First-principles data

rev-vdW-DF2 gives Al(CH3CH(CH2)CH3)(EtCp)(ads) → Al(EtCp)(ads) + CH3CH(CH2)CH3(ads) on RuAl(110) (mixed Al/Ru termination) (remark: this method puts whole depositions too far uphill; an adsorbate's ring lies on the surface, and has nearly left its metal) a reaction energy (each species adsorbed separately) of 0.01 eV.
HSE06-D3(BJ)//r2SCAN+rVV10 predicts that the reaction Cu* + Br* + 2 PMe3(g) → Cu vacancy + CuBr(PMe3)2(g) at a top Cu atom (originally bonded to 3 Br) on CuBr(110) (surface area of 1.78 nm² per cell) (remark: not checked against measurements; the whole slab distorted, so it may not be the real surface) has an overall reaction energy per atom removed of -0.08 eV.
r2SCAN+rVV10 predicts that 4-atom Fe cluster on the Co(0001) surface (no chemical reaction with the support) (remark: this method missed its lab check) has an energy of the heaped or upright form less the flat-lying form of 1.62 eV.
HSE06 on r2SCAN geometries gives an In atom (bonded to 5 O and 1 H; to 5 O without the defect; 1.87 Å from the defect) at interstitial H (charge -1; as H on metal; nearest metals Zn at 1.6 Å, In at 1.9 Å, In at 2.3 Å, Zn at 3.0 Å and Zn at 3.5 Å) in amorphous 3:1:1 indium-gallium-zinc oxide (remark: such values missed their lab check, which had only other elements; a learned potential made the glass; usually not the lowest form at this charge) a quadrupole coupling C_Q of ¹¹⁵In of -121 MHz.
DFT-HSE06 predicts that Au on Nb's site in B-Nb2O5 [C2/c] (with the pure elements as reservoirs) (remark: a hybrid suits this metal reservoir poorly; not checked against measurements) has a formation energy with Fermi level in mid gap of 12.12 eV, a most stable charge with Fermi level in mid gap of -2 e, a formation energy with Fermi level at valence band top (charge +4) of 8.13 eV, a formation energy with Fermi level at valence band top (charge +3) of 8.69 eV, a formation energy with Fermi level at valence band top (charge +2) of 9.87 eV and a formation energy with Fermi level at valence band top (charge 0) of 12.39 eV.
r2SCAN on HSE06 geometries gives the complex formed by an oxygen vacancy and niobium on the zirconium site in monoclinic ZrO2 (charge +2, spin 1/2, on the O site with 3 Zr at a mean 2.09 Å, about C1 symmetry, nucleus: Zr with 7 O at 2.05 to 2.28 Å, 3.4 Å from the atom with the most spin) (remark: hardly checked against measurements for such a metal; the isotropic part lacks core polarization; in a test radical the isotropic part was over 25% off the all-electron value) an axial ⁹¹Zr hyperfine coupling b (A∥ = a + 2b) of -0.82 MHz.
DFT-r2SCAN predicts that an ordered alloy with Sc on 1 of 16 W sites in W [Im-3m] (neutral W15Sc cell of symmetry Pm-3m) has a mean lattice constant a (of the host's cell) of 3.175 Å.
binary-encounter-Bethe (BEB) theory on G0W0 levels//ωB97X-D3(BJ) predicts that gaseous 1-C6H12 (name: 1-hexene) (remark: not checked against measurements) has an electron-impact ionization rate coefficient (Maxwellian electrons, kT = 2 eV) of 3.2e-16 m³/s, an electron-impact ionization rate coefficient (Maxwellian electrons, kT = 3 eV) of 2.9e-15 m³/s, an electron-impact ionization rate coefficient (Maxwellian electrons, kT = 5 eV) of 2.1e-14 m³/s and an electron-impact ionization rate coefficient (Maxwellian electrons, kT = 10 eV) of 1.1e-13 m³/s.
LAK on r2SCAN geometries predicts that a Ga atom (bonded to 4 O; 3.26 Å from the defect) at an O vacancy (charge 0; the missing O was bonded to 4 Zn; nearest metals Zn at 1.8 Å, Zn at 1.8 Å, Zn at 1.9 Å, Zn at 3.0 Å and Ga at 3.3 Å) in amorphous Ga-Zn-O with Ga:Zn = 1:1 (remark: such values missed their lab check; a learned potential made the glass) has a quadrupole coupling C_Q of ⁷¹Ga of -9.9 MHz.
DFT-r2SCAN gives a Ga atom (bonded to 5 O; 2.42 Å from the defect) at interstitial H (charge +1; as a hydroxyl; nearest metals Ga at 2.4 Å, Ga at 2.4 Å, Ga at 2.8 Å, Zn at 2.9 Å and Ga at 3.0 Å) in amorphous 1:4:1 indium-gallium-zinc oxide (remark: not checked against measurements; a learned potential made the glass; without the cell's charged background, about 0.2 eV higher per unit of positive charge; with the core hole its sign may differ) an initial-state Ga 1s binding-energy shift (relative to its element's mean in the defect-free film) of -0.22 eV and an initial-state Ga 1s binding-energy shift (relative to the same atom without the defect) of 0.06 eV.
PBEsol on HSE06 geometries predicts that the complex formed by a gallium vacancy and silicon on the gallium site in zincblende GaP (charge -1, spin 1/2, about C1 symmetry, nucleus: Si with 4 P at 2.22 to 2.30 Å, part of the defect, 4.54 Å from the atom with the most spin) has a net spin on the atom (in its Voronoi cell) of 0.001 electrons.
LAK on r2SCAN geometries predicts that an In atom (with a share of the trapped electrons; neighbours O at 2.14, 2.15, 2.19 and 2.23 Å; nearest metal In at 2.92 Å; 2.05 Å from the defect) at an O vacancy holding one H (charge -1; as H on metal; the missing O was bonded to 2 In and 2 Ga; nearest metals In at 1.6 Å, In at 2.1 Å, Ga at 2.2 Å, Ga at 2.3 Å and Zn at 3.4 Å) in amorphous 2:3:1 indium-gallium-zinc oxide (remark: such values missed their lab check, which had only other elements; a learned potential made the glass; metals trap two of the electrons, and in HSE06 such forms are almost never as stable as charge +1; the sign means little, as η is near 1) has a quadrupole coupling C_Q of ¹¹⁵In of 211 MHz and a field-gradient asymmetry η of 0.97.
r2SCAN on r2SCAN+rVV10 geometries gives a surface O atom (bonded to 2 Hf, and to Cl of the adsorbate; 0.1 Å above the adsorbate-free surface's top heavy atom) beside reacted Cl2 (split into Cl (on Hf) and Cl (on O)) on clean (001) face of HfO2 in the monoclinic phase (adsorbed at a surface density of 0.95 × 10¹⁴ per cm²) (remark: the surface is metastable, as it has a lower form; other products may be lower) a Bader charge of O (ground state) of -0.89 e.
HSE06 on r2SCAN geometries predicts that an O atom (bonded to 3 In and 1 Zn; 3.65 Å from the defect) at interstitial H (charge -1; as a hydroxyl; nearest metals In at 2.4 Å, In at 2.7 Å, In at 2.8 Å, In at 2.8 Å and Zn at 3.2 Å) in amorphous In-Zn oxide (In:Zn = 5:1) (remark: such values missed their lab check; a learned potential made the glass; it may ionize in a larger cell; metals trap two of the electrons, and in HSE06 such forms are almost never as stable as charge +1; includes a lasting rearrangement of the glass) has a quadrupole coupling C_Q of ¹⁷O of 1.60 MHz.
DFT-r2SCAN gives an O atom (bonded to 3 Ga and 1 Zn; 2.63 Å from the defect) at an O vacancy holding one H (charge +1; as H on metal; the missing O was bonded to 3 Ga; nearest metals Ga at 1.7 Å, Ga at 2.1 Å, Ga at 3.0 Å, Ga at 3.0 Å and Zn at 3.1 Å) in amorphous Ga-Zn oxide (Ga:Zn = 2:1) (remark: not checked against measurements; a learned potential made the glass; without the cell's charged background, about 0.2 eV higher per unit of positive charge; with the core hole its sign may differ) an initial-state O 1s binding-energy shift (relative to its element's mean in the defect-free film) of 0.06 eV and an initial-state O 1s binding-energy shift (relative to the same atom without the defect) of 0.14 eV.
DFT-r2SCAN gives Ta-site Pd at the energy barrier top for 1/2[1-11] shear on (110) in Ta [Im-3m] a Bader charge of Pd (on the site nearest the fault plane) of -1.33 e, a distance from Pd to its nearest atom (on the site nearest the fault plane) of 2.776 Å, a Bader charge of Pd (far from the fault) of -1.33 e, a distance from Pd to its nearest atom (far from the fault) of 2.868 Å and a relaxation volume (far from the fault) of -3.9 Å³.
r2SCAN+rVV10 predicts that Si0.5Ge0.5(100)-(2×1) precovered with 1 ML H (one per dimer atom), after adsorptive uptake of 6.5 O/nm² (surface area of 1.23 nm² per cell) (remark: a rebuilt layer, which a real surface needn't reach; one random arrangement of the alloy) has a mean Bader charge (added O bonded to 2 Si, with at least one of those over 0.6 Å above it) of -1.69 e and a mean O-Si bond length (added O bonded to 2 Si, with at least one of those over 0.6 Å above it) of 1.631 Å.
TASK on r2SCAN geometries predicts that InP (space group F-43m) doped with 6.1×10²⁰ cm⁻³ Sc occupying 3.12% of the In sublattice (without spin-orbit coupling, r2SCAN+rVV10 cell size and shape kept as before doping, periodically spaced neutral dopants) (remark: not checked against measurements) has a band velocity relative to the undoped band's (corrected for the array's band folding, conduction band, at the level that one electron per dopant would reach) of 0.79, a spectral weight kept by the unfolded band (conduction band, at the level that one electron per dopant would reach) of 79 %, a share of the band on Sc (conduction band, at the level that one electron per dopant would reach) of 15 % and a share of the band on the replaced atom before doping (conduction band, at the level that one electron per dopant would reach) of 1.7 %.
r2SCAN+rVV10 gives initially clean NbN(100) with 2.6 nm⁻² of N replaced, each by 3 F (surface area of 0.78 nm² per cell) a number of broken back bonds in the cell of 0.
LAK ΔSCF on r2SCAN geometries gives a Ti atom (bonded to 5 N at 1.92 to 2.14 Å; 2.2 Å from the defect's centre; 0.3 Å into the electrode from the electrode's outer plane) at an O vacancy (1.9 Å into the amorphous ZrO2 from the electrode's outer plane) in a stack of TiN(001)/a-ZrO2/TiN(001) MIM structure with 5.2 added oxygen atoms per nm² (remark: atoms' shifts narrowly missed their lab check; one small model of the interface; a lower structure may be missing) a core-level Ti 2p3/2 binding energy (from the Fermi level, calibrated to one measured line) of 455.20 eV and a core-level Ti 2p binding-energy shift (relative to the mean line inside the electrode without the defect) of 0.23 eV.
LAK on r2SCAN geometries predicts that GaN (P63mc) with Pb on 6.25% of the Ga sites (2.7×10²¹ cm⁻³) (periodic array of neutral dopants, at the undoped r2SCAN lattice, no spin-orbit coupling) (remark: not checked against measurements; its carriers are neither clearly free nor bound) has a calculated mean energy of the majority-spin impurity band in the gap (above the valence band edge) of 2.31 eV, a calculated bottom of the majority-spin impurity band in the gap (above the valence band edge) of 1.41 eV, a calculated top of the majority-spin impurity band in the gap (above the valence band edge) of 2.64 eV, a filling of the majority-spin impurity band in the gap of 95 %, a share on Pb of the majority-spin impurity band in the gap of 33 % and a share on Pb's neighbors of the majority-spin impurity band in the gap of 54 %.
DFT-HSE06 predicts that the complex formed by titanium on the hafnium site and scandium on the hafnium site in HfZrO4 [Pc] (polar orthorhombic phase, Hf and Zr in alternate (001) planes, charge 0, spin 1/2, about C1 symmetry, nucleus: Ti with 7 O at 1.86 to 2.34 Å, part of the defect, 2.16 Å from the atom with the most spin) (remark: transition-metal guests' couplings missed their lab check; a lower, rearranged state exists; much of the isotropic part may be the PAW potential's error; the orbital term is left out, and may be large) has a principal ⁴⁷Ti hyperfine value (smallest in size) of 2.26 MHz, a principal ⁴⁷Ti hyperfine value (middle in size) of 2.85 MHz, a principal ⁴⁷Ti hyperfine value (largest in size) of 3.14 MHz and a core-polarization part of the isotropic ⁴⁷Ti hyperfine coupling of -1.71 MHz.
DFT-r2SCAN gives a freestanding [001]-oriented nanowire, 1.27 nm in diameter, of TiAl [P4/mmm] (indices of the four-atom cell, 32 atoms per repeat, Al16Ti16) (remark: magnetic here, unlike the bulk, perhaps spuriously) a mean change in bond length on relaxing from the ideal cut of -1.2 % and a largest distance between nuclei across the wire of 11.3 Å.
DFT-r2SCAN gives Ga_Hf at the (111) CTB with a cation twin plane in HfN [Fm-3m] (remark: not checked against measurements) a segregation energy (on the site nearest the fault plane, negative if bound) of 0.745 eV, a segregation energy (on the lowest site near the fault, negative if bound) of -0.080 eV and a change in the fault energy per 1% of sites (estimated for a dilute random solution) of 8.5 mJ/m².